DFT results

| Crystal | Case | Functional | Remark | Result |
|---|---|---|---|---|
| hydrogenated amorphous silicon carbonitride (SiCN:H) with 39% H (modelled as Si36N22C28H54) | reaction Si-C + HF → Si-F + H-C of one molecule with one Si-C bond, mean over 3 typical bonds | PBE0-D3(BJ) on r²SCAN+rVV10 geometries | the same calculation in r2SCAN+rVV10 missed its lab check on reaction energies; the glass is a bond-switching model | reaction energy (from the free gas and the empty glass, negative if favourable) -0.20 eV |
| Ru(0001)-(2×2)-O (0.25 ML, hcp sites) | reaction Ru(EtCp)2 → C14H17Ru* + H* (by C-H scission, on the surface's metal atoms; Ru(EtCp)2 = bis(ethylcyclopentadienyl)ruthenium), 1.01 nm² surface unit cell | r²SCAN+rVV10 | not checked against measurements | reaction energy (from the separated reactants to the adsorbed products, with the surface annealed) -1.49 eV |
| GaN(10-10), with one NH2 on each top Ga and one H on each top N | reaction N-GaMe2* + NH2 → N-GaMe(CH2)* + NH3 (hydrogen abstraction by a radical; following N-H* + GaMe3 → N-GaMe2* + CH4; the grafted Ga is bonded to one N and one NH2 of the surface), 0.99 nm² cell | rev-vdW-DF2//r²SCAN+rVV10 | not checked against measurements | reaction energy (from the separated reactants to the separated products) -0.43 eV; reaction energy (from the separated reactants to the separated products, at the best site found) -0.49 eV; reaction energy (from the separated reactants to the adsorbed products, before desorption) -0.72 eV; desorption energy of the gaseous product 0.29 eV |
| loss of one O atom from adsorbed MoOCl4 to the Mo(110) surface, leaving MoCl4* and O*, at a chlorine precoverage of 5.3 atoms per nm² | 1.12 nm² surface supercell | rev-vdW-DF2 | this method puts whole depositions too far uphill; the layer rearranges into a higher form than its reference, and a lower one may exist; it may split as it lands | reaction energy (each species adsorbed separately) -0.76 eV |
| reaction Ir(cyclo[CH2CHCHCHCHCH])(MeCp)* → Ir(MeCp)* + cyclo[CH2CHCHCHCHCH]* on Ir(111) | - | rev-vdW-DF2 | this method puts whole depositions too far uphill | reaction energy (each species adsorbed separately) -0.78 eV |
| the reaction CNC(CH3)NC* → CH3CNC* + CN* on Rh(111) | - | r²SCAN+rVV10//rev-vdW-DF2 | not checked against measurements; the slab's lower magnetic state isn't used | reaction energy (each species adsorbed separately) 1.16 eV |
| COH(a) → OH(a) + C(a) on the Si-terminated (111) face of the C54 polymorph of TiSi2 | - | rev-vdW-DF2 | not checked against measurements; the surface itself rearranges | reaction energy (each species adsorbed separately) -1.57 eV |
| CH3NCH2* → CH2NCH2* + H* step on the Ni-terminated δ-Ni2Si(100) slab (axes b < a < c) | - | RPBE//rev-vdW-DF2 | not checked against measurements | reaction energy (each species adsorbed separately) 0.61 eV |
| Ta(110) with 3.3 Br per nm² on its terrace | etch step *TaBr3 + *Br → TaBr4(g) (the Ta is an adatom, and takes Br from the terrace), 1.23 nm² cell | r²SCAN+rVV10 | not checked against measurements; its electronic state is in doubt | reaction energy (to the adsorbed products, before desorption) 0.55 eV |
| dissociation of adsorbed CH3CNCH3 into adsorbed CH3CNCH2 and H on the Al/Rh-terminated RhAl(110) surface | - | r²SCAN+rVV10//rev-vdW-DF2 | not checked against measurements | reaction energy (each species adsorbed separately) 0.67 eV |
| reaction W((CH3)3CN)2(N(CH3)2)2* + O* → W((CH3)3CN)2(CH3NCH2)(N(CH3)2)* + OH* on W(110) | - | RPBE//rev-vdW-DF2 | this method puts whole depositions too far uphill | reaction energy (each species adsorbed separately) 0.26 eV |
| amorphous Al2O3 with 7.2 OH per 100 Å² of surface | reaction O-H* + Zr(NMe2)4 → O-Zr(NMe2)3* + HNMe2 (Zr(NMe2)4 = tetrakis(dimethylamido)zirconium), 1.11 nm² surface unit cell | HSE06-D3(BJ)//r²SCAN+rVV10 | not checked against measurements; one patch of a glass that a learned potential made; the slab has a lower form | reaction energy (from the separated reactants to the adsorbed products) -2.89 eV; reaction energy (from the separated reactants to the separated products) -2.66 eV; desorption energy of the gaseous product 0.23 eV |
| clean m-HfO2(-111) | etch step SF6(g) → 3 F (each on 1 Hf) + SF3 (near the surface, with no covalent bond to it), where the SF3 is held as a cation (SF6 breaking its S-F bond), surface unit cell of 1.31 nm² | HSE06-D3(BJ)//r²SCAN+rVV10 | not checked against measurements; the path was followed in a higher electronic state | reaction energy (from the separated reactants to the product) -0.39 eV |
| surface step CH3C(O)NCH* + O* → CH3C(O)NC* + OH* on the (0001) face of cobalt | - | r²SCAN+rVV10//rev-vdW-DF2 | not checked against measurements | reaction energy (each species adsorbed separately) -0.01 eV |
| mono-H-terminated Si(111), one H per top-layer Si | etch step (*Si)GeI3 + I2(g) → *SiI + GeI4(g) (I2 breaking the last Ge-Si back bond), surface unit cell of 1.15 nm² | HSE06-D3(BJ)//r²SCAN+rVV10 | not checked against measurements | reaction energy (from the separated reactants to the separated products) -0.89 eV |
| organosilica glass (SiCOH) with Si:CH3 = 3:1 (model composition Si30C10O55H30) | reaction Si-CH3 + HCl → Si-Cl + CH4 of one molecule with one Si-CH3 bond, min. found across such bonds | r²SCAN+rVV10 | this method missed its lab check on reaction energies; the glass is a bond-switching model | reaction energy (from the free gas and the empty glass, with the by-product removed to the gas, negative if favourable) -1.03 eV |
| breakdown of CH2OH already adsorbed on Hf/N-terminated HfN(100) into CH2* and OH* | - | rev-vdW-DF2 | not checked against measurements; the program warned about an electronic state | reaction energy (each species adsorbed separately) -1.08 eV |
| the reaction SiCl2OCH3* → CH3O* + SiCl2* on Si-terminated NbSi2(10-12) | - | rev-vdW-DF2 | not checked against measurements | reaction energy (each species adsorbed separately) 0.14 eV |
| amorphous SiO2 with 4.1 OH per 100 Å² of surface | reaction O-H* + AlMe2(OiPr) → O-AlMe(OiPr)* + CH4 (AlMe2(OiPr) = isopropoxodimethylaluminium), 1.45 nm² surface unit cell | optB88-vdW//r²SCAN+rVV10 | not checked against measurements; one patch of a glass that a learned potential made; the gaseous product is hardly bound there; the slab has a lower form | reaction energy (from the separated reactants to the adsorbed products) -2.40 eV |
| MoO2Br2(ads) → MoO2Br(ads) + Br(ads) on Si-terminated tetragonal MoSi2(112) | - | r²SCAN+rVV10//rev-vdW-DF2 | this method puts whole depositions too far uphill; the surface itself rearranges | reaction energy (each species adsorbed separately) -1.29 eV |
| otherwise clean Si(001)-2×1, with one Ge atom just under the site | reaction SiH2Cl* → SiH2* + Cl* (decomposition of an adsorbed fragment; the group's Cl moves to a surface Si atom that is three or more bonds from its site, and its Si atom bonds to a surface Si atom that is two bonds from its site) at the two atoms of one dimer (Si-SiH2Cl and Si-Cl), 2.36 nm² cell | RPBE//r²SCAN+rVV10 | not checked against measurements; a state with two lone dangling bonds may have a lower, spin-polarized form | reaction energy -0.34 eV |
| conversion of adsorbed AlH(CH3)2 and adsorbed IrCl(CO)3 into adsorbed AlH(CH3)2Cl and adsorbed Ir(CO)3 on Al/Ir-terminated IrAl(110) | - | optB88-vdW//rev-vdW-DF2 | this method puts whole depositions too far uphill; a bond is so stretched that an adsorbate may be little more than its pieces | reaction energy (each species adsorbed separately) -0.80 eV |
| reaction Ir(Cp)* → Ir* + (Cp)* on Si-terminated IrSi(011) (axes b < a < c) | - | RPBE//rev-vdW-DF2 | this method puts whole depositions too far uphill | reaction energy (each species adsorbed separately) 1.76 eV |
| breakdown of Al(CH3)3I already adsorbed on copper (111) into Al(CH3)2I* and CH3* | - | rev-vdW-DF2 | this method puts whole depositions too far uphill; an adsorbate has partly split | reaction energy (each species adsorbed separately) -0.33 eV |